Simulation summary

We ran TASK on Rh substituting for Ir in ErIr2Si2 [I4/mmm] (25% Rh) and found that its average DOS within approximately ±0.4 eV of the Fermi level is 0.705 states/eV per atom, its spin polarization near EF is -59.88 %, its M_tot per cell is 5.49 μ_B and its highest spin magnetic moment among all atomic sites is 2.689 μ_B.
We ran GGA-PBEsol on In2BP3 [I-4m2] and found that its calculated band gap Eg is 0.19 eV.
We ran HSE on V2Co2PtNi3 [I4mm] and found that its average DOS within approximately ±0.4 eV of the Fermi level is 0.536 states/eV per atom, its spin polarization near EF is -11.53 % and its highest spin magnetic moment among all atomic sites is 2.180 μ_B.
We ran vdW-DF on a ZrPdSn(10-10) slab [P6_3/mmc] (12.1 Å thin film) and found that its average DOS within approximately ±0.2 eV of the Fermi level is 0.765 states/eV per atom.